optB88-vdW run on Al1 Ga1 S1 Te2 (Cc) (remark: doubtful: it includes the strain energy of another functional's geometry) finished: mixing enthalpy with respect to Imm2 Ga2STe2 and Imm2 Al2STe2 = 2.365 meV/atom